Simulation summary

| formula | symmetry | functional | result |
|---|---|---|---|
| AgSiF6 | No. 2 | r2SCAN | separation of the two highest valence bands in the VBM spin channel 0.78 eV; energy distance to the opposite-spin VBM 0.32 eV |
| InPuSn2Br8 | No. 2 | r2SCAN+U | mean Bader basin volume V_Bader of In 32.1 Å^3; mean Bader basin volume V_Bader of Pu 21.9 Å^3; mean Bader basin volume V_Bader of Sn 26.4 Å^3; mean Bader basin volume V_Bader of Br 40.8 Å^3 |
| Sr6PS4 | No. 63 | r2SCAN+rVV10 | ⟨q_Bader⟩(Sr) 1.43 e; ⟨q_Bader⟩(P) -2.10 e; ⟨q_Bader⟩(S) -1.55 e |
| Ta9Nb2 | No. 12 | r2SCAN | imaginary part of the dielectric constant due to interband transitions at 3 eV 16; imaginary part of the dielectric constant due to interband transitions at 5 eV 17 |
| MgZn2Ga7 | No. 65 | r2SCAN | NN Zn–Ga separation 2.55 angstrom; NN Mg–Ga separation 2.80 angstrom |
| Ca2Zn2Ga | No. 15 | r2SCAN | ΔH_f -0.38 eV atom⁻¹ |
| RbTlS | No. 156 | r2SCAN+rVV10 | in-plane (ab) electron effective mass 0.31 mₑ; electron effective mass along c 0.33 mₑ |
| Ba3CoRu2O9 | No. 63 | r2SCAN | average spin moment per Co atom including induced moments 3 μB; average spin moment per Ru atom including induced moments 2.71 μB |